Crystal  Case  Method  Remark  Result
carbon on the oxygen site near the interface of a-HfO2 on a-InGaZn4O7  6.2 Å into the amorphous InGaZn4O7 from interface 1  HISS  one site in one model; one charge is only metastable; the glass itself may hold the carrier; includes a wider rearrangement of the stack; an unsure charge correction; the same calculation in HSE06 missed its lab check  E(+6/+4) − E_V, with E_V of amorphous InGaZn4O7 3.47 eV
C on O's site with added H near the interface of amorphous Al2O3 on amorphous InGaZn4O7  6.6 Å into the amorphous InGaZn4O7 from interface 1  HSE  one site in one model; a metastable level; the glass itself may hold the carrier; the passivant doesn't stay bonded at the defect; includes a wider rearrangement of the stack; this method missed its lab check  E(+2/+1) − E_V, with E_V of amorphous InGaZn4O7 2.21 eV; E(0/-1) − E_V, with E_V of amorphous InGaZn4O7 1.60 eV